Simulation summary

GGA-PBEsol gives gallium aluminum phosphide (Ga₃Al₂P₅) (Imm2) a directional harmonic mean hole mass ⟨1/mh*⟩⁻¹ of 0.263 m_e.